Simulation summary

triclinic La17TiSn6O36 in P1, #1
functional: r2SCAN
V/N: 17.3 Å³/atom

monoclinic ordered La3In0.875Ga0.125O6 in Cm, #8
functional: r²SCANh
V/N: 16.3 Å³/atom

cubic SmBi3O6 in Ia-3, #206
functional: r2SCAN
V/N: 16.9 Å³/atom

Pd5Cu2Al in Pbam
functional: r2SCAN
V/N: 13.9 Å³/atom

monoclinic SrSnGeO5 in C2/c, #15
functional: r2SCAN
V/N: 13.6 Å³/atom

orthorhombic Ba2Ta2O7 in Immm, #71
functional: r²SCAN+rVV10
V/N: 14.7 Å³/atom

KCu7In8S16 in I-4
functional: r²SCANh
V/N: 22.2 Å³/atom

GdVF6 in Fm-3m
functional: r²SCAN+U
V/N: 18.0 Å³/atom